[HSE06 on r2SCAN geometries] amorphous Ga2O3 (a-Ga2O3), Ga atom (bonded to 4 O; 3.40 Å from the defect) at interstitial H (charge +1; as a hydroxyl; nearest metals Ga at 2.5 Å, Ga at 2.5 Å, Ga at 2.8 Å, Ga at 2.9 Å and Ga at 3.2 Å) (remark: such values missed their lab check; a learned potential made the glass; includes a lasting rearrangement of the glass): C_Q(⁷¹Ga) = -17.9 MHz
[DFT-r2SCAN] a-InGaZnO (In:Ga:Zn = 1:4:1), Ga atom (neighbours O at 1.86, 1.88, 1.94 and 2.17 Å; H at 1.64 Å; nearest metal Ga at 3.00 Å; 1.64 Å from the defect) at an O vacancy holding one H (charge -1; as H on metal; the missing O was bonded to 1 In and 2 Ga; nearest metals In at 1.8 Å, Ga at 1.8 Å, Ga at 2.4 Å, Ga at 3.2 Å and Ga at 3.3 Å) (remark: such values missed their lab check; a learned potential made the glass; metals trap two of the electrons, and in HSE06 such forms are almost never as stable as charge +1): C_Q(⁷¹Ga) = -16.1 MHz, electric field gradient asymmetry parameter = 0.78